formula & method & remark & result \\
\hline
hexagonal Tb(101̄0)/cubic Pr₂O₃(100) junction & r2SCAN+rVV10 & this method failed a lab check: work of separation & work of separation W_sep 2.43 J/m^2 \\
orthorhombic Ba₂ZnAs₂(010)/tetragonal MnF₂(110) junction & r2SCAN+rVV10 & - & work of separation W_sep 0.826 J/m^2; shortest interatomic distance across the interface 2.79 Å; interface dipole (ID) -1.33 eV \\
tetragonal Cu₂CdSnTe₄(001)/rhombohedral GeTe(112̄0) junction & r2SCAN+rVV10 & - & work of separation W_sep 0.405 J/m^2; shortest interatomic distance across the interface 2.59 Å; interface dipole (ID) 0.217 eV \\
hexagonal K₃As(0001)/tetragonal BaCu₂O₂(100) junction & r2SCAN+rVV10 & - & work of separation W_sep 0.910 J/m^2; shortest interatomic distance across the interface 2.24 Å; interface dipole (ID) -0.612 eV \\